r²SCAN ΔSCF on r²SCAN+rVV10 geometries run on clean (111) facet of bixbyite-structured Y₂O₃, surface Y atom (bonded to 5 O, and to F of the adsorbate; 1.2 Å below the adsorbate-free surface's top heavy atom) beside reacted hexafluoroacetylacetone (enol) (split into C5HF6O2 (on Y) and H (on O)), surface coverage 0.52 nm⁻² (remark: its lab check passed, but had no case like this; its calibration, in a metal, may not carry over; other products may be lower; less sure for a transition metal in a compound) finished: binding energy Eb of the yttrium 3d5/2 level with respect to the vacuum level of the surface without adsorbates (calibrated to one measured line) = 160.98 eV